Simulation summary

Calculations on SnReSe4 (tin rhenium selenide) (P3m1, #156) with rev-vdW-DF2 yield a density of electronic states g(E) within roughly 0.2 eV on either side of the Fermi level of 0.501 states/eV per atom, an electron spin polarization in an energy window around E_F of 53.59 % and a maximum local spin moment of 0.850 μ_B.
With GGA-PBE, we obtain for a sheet of AgGaSSe a density of electronic states g(E) within roughly 0.2 eV on either side of the Fermi level of 0.688 states/eV per atom.
Calculations on Mn2SbP2 (P63/mmc, #194) with LDA yield a density of electronic states g(E) within roughly 0.2 eV on either side of the Fermi level of 0.698 states/eV per atom, an electron spin polarization in an energy window around E_F of -19.47 % and a maximum local spin moment of 1.954 μ_B.
With WC, we obtain for Ti2WMoSi4 (Pm) (+3% biaxial strain in the (001) plane, other dimensions held) a density of electronic states g(E) within roughly 0.2 eV on either side of the Fermi level of 0.488 states/eV per atom.